DFT results

According to PBEsol, NaMg2AlSeS3 (Cm, no. 8) has an average nearest-neighbor distance around Mg (CN = 4) of 2.493 Å.
At the MACE-MPA-0 (machine-learned potential) level, TiGe (Cmcm, no. 63) shows a cell volume per atom of 16.0 Å³ per atom.
At the HISS level, bismuth at the vanadium position (9-fold site) in SrV3O7 (Pmmn, no. 59) (site fraction 1/12) shows a calculated largest Eg near the Fermi energy of 2.557 eV, a calculated energy gap between occupied and unoccupied states of 1.244 eV, a cell spin magnetic moment of 10 μ_B and a largest on-site spin moment of 0.794 μ_B.
At the MS1 level, neutral oxygen at an interstitial site in Li4ZnN2 (R-3m, no. 166) (28 atoms/cell) shows a calculated largest Eg near the Fermi energy of 1.326 eV and a calculated energy gap between occupied and unoccupied states of 1.326 eV.
At the rMS-RPBEl level, La8P3Se5 (R-3m) shows a D(E) averaged from about 0.4 eV below to about 0.4 eV above EF of 0.423 states/eV per atom.
According to r2SCAN+D3(BJ)-ATM+SOC, Si substituting for Ga (11-fold site) in TiIrGa5 (P4/mmm) (5% Si) has a D(E) averaged from about 0.4 eV below to about 0.4 eV above EF of 0.424 states/eV per atom.
According to r2SCAN+rVV10, selenium at the arsenic position in AgIn3As2S2 (P-4m2, no. 115) (site fraction 1/8) has a substitutional energy of 0.08 eV.
At the DD-RSH-CAM level, arsenic at the silicon position in Zn2SiO4-V (Imma, no. 74) (site fraction 1/4) shows a calculated energy gap between occupied and unoccupied states of 2.350 eV, a cell spin magnetic moment of 1 μ_B and a largest on-site spin moment of 0.247 μ_B.
At the rev-vdW-DF2 level, the (100) surface of In2GaAs3 (Cmc21, no. 36) (d_slab = 12.3 Å) (remark: doubtful: it includes the strain energy of another functional's geometry) shows a surface energy per unit area of 0.54 J/m2.
According to MS-PBEl, a neutral carbon-site vacancy (site 2 of 2) in Ti5C4O (R-3m, no. 166) (40-atom cell, μi = μi(pure element)) (remark: doubtful: it includes the strain energy of another functional's geometry) has a ΔEf of 0.80 eV.
At the PBEsol level, HfNiGe2 (P4/nmm, no. 129) shows a bulk modulus K of 139 GPa.
At the HSE06 level, Al2B5N7 (C2, no. 5) shows an a-axis length of 8.594 Å, a unit-cell edge length b of 3.826 Å, a length of lattice vector c of 6.014 Å and a lattice parameter β (conventional cell) of 97.45 degrees.
According to B3LYP, oxygen at the nitrogen position in Ba2NH (R3m, no. 160) (site fraction 1/7) has a calculated energy gap between occupied and unoccupied states of 0.000 eV.
According to PBEsol, the (110) surface of Ag2SnTe3 (Cmc21, no. 36) (d_slab = 20.2 Å) has a calculated band gap Eg of 0.25 eV. Experiment gives bulk Ag2SnTe3 (phase not stated) a band gap of 0.08 eV (thermal gap, transport).
According to vdW-DF2, antimony at the selenium position in LiH2SeI (Pmma, no. 51) (site fraction 1/8) (remark: doubtful: it includes the strain energy of another functional's geometry) has a substitutional energy of 1.63 eV.
According to r²SCAN, ordered CaMg1.5Zn0.5 (P63/mmc, no. 194) has a D(E) averaged from about 0.4 eV below to about 0.4 eV above EF of 0.550 states/eV per atom.
According to PBEsol, Ni4Au3Al (Fmmm, no. 69) has a calculated band gap Eg of 0.00 eV.
According to PBEsol, the (001) surface of LaSbO4 (I41/a) (5.8 Å film) has a surface energy per unit area of 0.81 J/m2.
According to optB86b-vdW, Sr2OPo (P4/nmm) has a calculated largest Eg near the Fermi energy of 1.823 eV and a calculated energy gap between occupied and unoccupied states of 1.823 eV.
According to PBEsol, Ac2MnO2Se2 (P-1, no. 2) has a largest on-site spin moment of 3.891 μ_B.
According to r2SCAN+D3(BJ), neutral antisite titanium on the vanadium sublattice in TiVO3 (R32, no. 155) (40 atoms/cell) has a cell spin magnetic moment of 1 μ_B and a largest on-site spin moment of 1.853 μ_B.
At the DSH level, CdZn3S2Se2 (R3m, no. 160) shows a calculated largest Eg near the Fermi energy of 2.943 eV and a calculated energy gap between occupied and unoccupied states of 2.943 eV.
At the HSE03 level, MgRh2PdB (P4/mmm, no. 123) shows a D(E) averaged from about 0.4 eV below to about 0.4 eV above EF of 0.645 states/eV per atom.
According to vdW-DF3-opt2, a neutral barium-site vacancy in BaAg3Te3 (R-3, no. 148) (28-atom cell, μi = μi(pure element)) (remark: doubtful: it includes the strain energy of another functional's geometry) has a ΔEf of 4.74 eV.
At the r²SCAN level, cobalt at the iron position (site 2 of 2) in orthorhombic FeSi2 (site fraction 1/8) shows an a-axis length of 9.876 Å, a unit-cell edge length b of 7.700 Å, a length of lattice vector c of 7.757 Å, a ⟨d⟩ from the doped site to its 8 NNs of 2.358 Å and a change in cell volume per atom of 0.597 %.
At the PBEsol level, a neutral Cu interstitial in CsMnVCl6 (P312) (27-atom cell, from the pure elements) shows a ΔEf of 0.72 eV.
According to r2SCAN+rVV10, the (0001) surface of Ni3AuSb8 (R-3, no. 148) (d_slab = 10.9 Å) has a vacuum work function of 4.55 eV.
At the PBEsol level, the (100) surface of RbCaCl3 (P4/mbm) (3.7 Å film) shows an electron affinity (EA) of 2.17 eV.
At the LDA level, a neutral Y vacancy (site 1 of 3) in MgY3Ag4 (P4/mmm) (32-atom cell) shows a D(E) averaged from about 0.4 eV below to about 0.4 eV above EF of 0.744 states/eV per atom.
According to r2SCAN+rVV10, silver at the palladium position (site 3 of 3) in Sr2Pd4Sn3As (P-4m2, no. 115) (site fraction 1/16) (remark: doubtful: it includes the strain energy of another functional's geometry) has a substitutional energy of 1.01 eV.
At the HSE06 level, a neutral Te vacancy in MgCd3Te4 (I-42m) (32-atom cell, from the pure elements) (remark: doubtful: it includes the strain energy of another functional's geometry) shows a ΔEf of 3.20 eV.
At the r²SCAN level, a neutral In-on-As antisite (site 3 of 8) in In5Al3As8 (Pm) (32-atom cell) shows an average outward displacement of the defect's nearest neighbors of 0.130 Å and a maximum host-atom displacement of 0.249 Å.